Calculated properties

an isolated pair of neutral O and Ru atoms, lowest electronic state found, head-on collision, by centre-of-mass energy
functional: scalar-relativistic PBE0
remark: not checked against measurements
r_min at 1000 eV: 0.4427 Å
r_min at 3000 eV: 0.2889 Å

reaction cod* + O* → cyclo[CCH2CH2CHCHCH2CH2CH]* + OH* on Ru(0001), cod: 1,5-cyclooctadiene
functional: r2SCAN+rVV10//rev-vdW-DF2
remark: the same calculation in rev-vdW-DF2 missed its lab check
activation barrier from reactants adsorbed at infinite separation: 1.35 eV

La,Al-codoped polar orthorhombic (Pca2_1) HfO2 with La on 3.12% and Al on 3.12% of the cation sites and compensating vacancies on 1.56% of the O sites, stress-free, one quasi-random Hf30LaAlO63 cell, lowest unconstrained path found for polarization reversal in 32 formula units
functional: r2SCAN+rVV10
transition-state volume per cation: 33.47 Å3
calculated bandgap (at the transition state): 4.39 eV

a free-standing (111) film of 5 cation layers cut from non-polar orthorhombic (Pbcn) HfO2, indexed on a 4.9 × 5.7 × 5.2 Å cell, with 4 H2O taken up on each face per 48 Å² cell
functional: r2SCAN+rVV10
remark: not checked against measurements; some molecules are loosely bound and turn easily; sensitive to the arrangement of H
average bond length d_avg of O coordinated to 2 metal atoms at the surface with higher E_vac: 1.97 Å
avg. O Bader charge (bound to 2 cations, higher-E_vac face): -1.26 e
average bond length d_avg of O coordinated to 3 metal atoms at the surface with higher E_vac: 2.10 Å
avg. O Bader charge (bound to 3 cations, higher-E_vac face): -1.34 e
mean bond distance of OH attached to 1 cation on the side with the higher vacuum level: 2.07 Å
average Bader charge q(OH) at sites with 1 nearest-neighbour cation on the face of higher vacuum level: -0.68 e

rutile-type TiO2, (001) film clamped to the lattice of RuO2, space group P42/mnm, the ideal rutile cell's axes a ≤ b
functional: PBEsol on r2SCAN+rVV10 geometries
remark: this method missed its lab check
high-frequency dielectric constant along a: 7.66
high-frequency dielectric constant along b: 7.66
ε∞ along c: 8.67

Cu2O(100) with 5.6 bridging OH per nm² (a model of copper's native oxide), reaction Si(nPr)(OMe)3 → Si(nPr)(OMe)2* + OMe* (Si(nPr)(OMe)3 = trimethoxy(propyl)silane), 1.43 nm² cell
functional: HSE06-D3(BJ)//r2SCAN+rVV10
remark: r2SCAN+rVV10 missed its lab check on barriers; a lower path may exist
ETS − EIS, with the adsorbed state as initial state (IS): 1.30 eV
transition-state energy relative to the separated reactants: 0.11 eV

InGaZnO4 (P2/m), Ag on Ga's site, Ga and Zn ordered in rows, charge +1, spin 1/2, about Cs symmetry, nucleus: O with 2 Zn at 1.99 to 2.00 Å, 1 Ga at 2.14 Å and 1 Ag at 2.25 Å, with the most spin
functional: hybrid DFT (HSE06)
isotropic ¹⁷O hyperfine constant A_iso: -45.4 MHz
anisotropic ¹⁷O hyperfine coupling constant b (A∥ = a + 2b): -97.7 MHz
electric quadrupole interaction constant eQV_zz/h of O-17: -12.1 MHz
asymmetry of the EFG tensor: 0.08
local spin population from Voronoi analysis: 0.627 electrons
s contribution to the site's PAW-sphere spin magnetisation: 0.010 electrons

amorphous TiO2 with 4.1 OH/nm², reaction O-[C3H9Si]* + Hf(NMe2)4 → O-Hf(NMe2)3* + [C3H9Si]NMe2 (Hf(NMe2)4 = tetrakis(dimethylamido)hafnium) at a full inhibitor layer of (dimethylamino)trimethylsilane (bound by SiMe3(NMe2) + H* → SiC3H9* + C2H7N; 3.4 per nm²), less one molecule per cell,, 1.46 nm² cell
functional: HSE06-D3(BJ)//r2SCAN+rVV10
remark: not checked against measurements; an unconfirmed saddle; one patch of a glass that a learned potential made
transition-state energy relative to the separated reactants: 1.12 eV
ETS − EIS, with the adsorbed state as initial state (IS): 2.08 eV

amorphous SiO2 with 4.1 OH/nm², tetrakis(dimethylamido)zirconium adsorbed on a full inhibitor layer of bis(dimethylamino)dimethylsilane (bound by SiMe2(NMe2)2 + H* → SiC4H12N* + C2H7N; 2.1 per nm²), less one molecule per cell,, 1.45 nm² cell
functional: transition-state theory on optB88-vdW//r2SCAN+rVV10
remark: not checked against measurements; one patch of a glass that a learned potential made; the reference layer relaxed to a lower form; the slab has a lower form; with estimated vibrations
Arrhenius E_des for intact molecular desorption at 250 °C: 1.03 eV
150 °C rate constant for desorption as the intact molecule, as log10(k/s⁻¹): 6.7
250 °C rate constant for desorption as the intact molecule, as log10(k/s⁻¹): 9.1
350 °C rate constant for desorption as the intact molecule, as log10(k/s⁻¹): 10.6

gas-phase reaction SiMe2(OMe)2 + HF → SiMe2F(OMe) + MeOH
functional: r2SCAN-D4//PBE0-D3(BJ)
remark: not checked against measurements
298 K reaction enthalpy: -45.1 kJ mol⁻¹

anatase-type TiO2–ZrO2 superlattice with (100) stacking, 2 and 1 cation planes in turn, stress-free, space group C2/m, the ideal anatase cell's axes
functional: DFT-LDA
remark: the same calculation in PBEsol on the r2SCAN+rVV10 structure missed its lab check
high-frequency dielectric constant along a: 6.15
high-frequency dielectric constant along b: 6.02
ε∞ along c: 5.66

diamond cubic silicon (Fd-3m, no. 227), Te at a substitutional site complexed with In at a substitutional site, charge +1
functional: DFT (r2SCAN)
remark: such values missed their lab check; one k-point can split like atoms by about 0.3 eV; the frozen core may make Si's shifts 10 to 20% too large
Si 2p binding-energy shift from the defect-free crystal in the initial-state approximation (average of 3 atoms 3.1 Å from the defect center): -0.14 eV
Si 2p binding-energy shift from the defect-free crystal in the initial-state approximation (average of 3 atoms 3.3 Å from the defect center): 1.01 eV
Si 2p binding-energy shift from the defect-free crystal in the initial-state approximation (average of 5 atoms 4.1 Å from the defect center): 0.40 eV
Si 2p binding-energy shift from the defect-free crystal in the initial-state approximation (average of 3 atoms 4.8 Å from the defect center): 0.14 eV
Si 2p binding-energy shift from the defect-free crystal in the initial-state approximation (average of 3 atoms 5.1 Å from the defect center): 0.38 eV

Si40C44H60 model of a-SiC:H at 42 at% H, reaction Si-C + H2O → Si-OH + H-C of one molecule with one Si-C bond, at one 1.9 Å bond picked as typical, with the attacked Si bonded to 4 C, and the leaving C to 2 H and 2 Si at angles of 106°, 108° and 109° to the bond, in the product
functional: r2SCAN+rVV10
remark: the glass is a bond-switching model
interatomic distance from the attacked Si center to the leaving-group C: 3.65 Å
d(Si–O) between the attacked atom and the O from the molecule: 1.64 Å
distance between the attacking molecule's oxygen and the transferring hydrogen: 2.23 Å
interatomic distance between the departing C and the migrating H: 1.09 Å

gaseous W(OH)⁻, quintet, anion of: hydroxotungsten
functional: ωB97X-D3(BJ)
d(W–O): 1.971 Å

β-Ga2O3 (C2/m) with Mo on 4.17% of the Ga sites (1.6×10²¹ cm⁻³), periodic array of neutral dopants, site beside 6 O, at the undoped r2SCAN lattice, no spin-orbit coupling
functional: DFT (r2SCAN)
remark: not checked against measurements; other states lie between the host-like edges
calculated doped-supercell band gap (filled to empty bands, sampled k-points): 0.349 eV

bare Mo(110), reaction SiMe2(nOct)(NMe2) → SiMe2(nOct)* + NMe2* (SiMe2(nOct)(NMe2) = (dimethylamino)dimethyl(octyl)silane), 1.54 nm² cell
functional: RPBE//r2SCAN+rVV10
remark: r2SCAN+rVV10 missed its lab check on barriers; crowded by its periodic images
ETS − EIS, with the adsorbed state as initial state (IS): 1.15 eV
transition-state energy relative to the separated reactants: 2.10 eV